First-principles data

CaBe2P2 (P-3m1) was studied in r²SCAN, where its ion-clamped dielectric constant (r²SCAN) equals 8.60. Within r²SCAN, monoclinic Ba15CdTi24O64 (Cm, No. 8) is found to have an E_f of -3.3 eV per atom.